{"formula": "cubic manganese cobalt nickel germanide MnCoNiGe", "sg": "F4̄3m, cubic", "xc": "DFT-r2SCAN", "interband ε2 (0.5 eV)": 20, "interband ε2 (0.75 eV)": 5.4, "interband ε2 (1 eV)": 3.4, "interband ε2 (1.25 eV)": 3.7, "interband ε2 (1.5 eV)": 4.9, "interband ε2 (2 eV)": 19}